crystal & system & functional & remark & work function change upon coating [eV] \\
\hline
pristine ZrN(100) & ordered monolayer of the amine C18H39N (R-NH2 → RNH2*, R = octadecyl), 3.82 × 10¹⁴ molecules/cm², 2 per cell & optB88-vdW on rev-vdW-DF2 geometries & this kind of calculation missed its lab check; such changes were mostly too negative; noisy by about 0.05 eV; its size may be too small, as electrons can leak through the layer & -1.10 \\